r2SCAN gives Be at the Al position (Be_{Al}) in cubic AlGa3P4 in P-43m (atomically ordered alloy) a Bader charge of the Be atom (defect charge -1) of 1.61 e.